Calculated properties

| Compound | Symmetry | System | Theory | Remark | Result |
|---|---|---|---|---|---|
| W3Pt2 | P63/mmc | - | HSE06 hybrid DFT | doubtful: it includes the strain energy of another functional's geometry | formation energy from the elements 0.8 eV atom⁻¹ |
| ScAgSe2 | P-3m1 | +2.25% biaxial strain in the (10-10) plane, other dimensions held | WC | - | theoretical lowest direct bandgap 1.301 eV |
| HfZr3CN2 | Imm2 | - | DFT (PBEsol) | - | V/N 14 A^3/atom |
| W2VS3Se3 | Cm | - | rev-vdW-DF2 | - | V/N 19 A^3/atom |